compound  space group  case  method  remark  result
barium borophosphate  P3221  (10-10) surface plane, top layer half a plane of O, then half a plane of O and BaP  DFT-r2SCAN  -  occupied surface-state level above the bulk VBM 0.44 eV; depth of empty surface states below the conduction band minimum 0.38 eV; mean in-plane tensile surface stress 1.0 N/m
BaCa(CO3)2  P321  (0001) surface, ending in half a plane of Ca over CO3  DFT-r2SCAN  -  occupied surface-state level above the bulk VBM 0.46 eV; mean in-plane tensile surface stress 0.1 N/m
KLi3PbO4  P-1  (114) surface plane, top layer KLi3PbO4, then KLi3PbO4  DFT-r2SCAN  -  occupied surface-state level above the bulk VBM 1.65 eV; depth of empty surface states below the conduction band minimum 0.27 eV; mean in-plane tensile surface stress 0.6 N/m
Sr5CaO6  C2/m  (111) surface plane, top layer Sr2O2, then SrCaO2  DFT-r2SCAN  -  occupied surface-state level above the bulk VBM 0.36 eV; depth of empty surface states below the conduction band minimum 0.70 eV; mean in-plane tensile surface stress 0.7 N/m
YIn(BO3)2  R-3  (01-12) surface plane, top layer half a plane of O, then half a plane of B2O2, half a plane of O and YIn  DFT-r2SCAN  -  occupied surface-state level above the bulk VBM 0.59 eV; depth of empty surface states below the conduction band minimum 0.17 eV; mean in-plane tensile surface stress 0.8 N/m
Cs2V5O13  I4mm  (110) surface plane, top layer O, then O, half a plane of Cs, V and 2 O  r2SCAN+U  -  occupied surface-state level above the bulk VBM 0.17 eV; mean in-plane tensile surface stress 0.8 N/m
thulium vanadate  I41/amd  (101) surface plane, top layer Tm, then 2 O  DFT-r2SCAN  4f levels left out  occupied surface-state level above the bulk VBM 0.23 eV; mean in-plane tensile surface stress -0.2 N/m
Mg2ZnSeS2  Cmc21  (010) surface plane, top layer Mg2ZnSeS2, then Mg2ZnSeS2  DFT-r2SCAN  -  occupied surface-state level above the bulk VBM 0.19 eV; mean in-plane tensile surface stress 0.0 N/m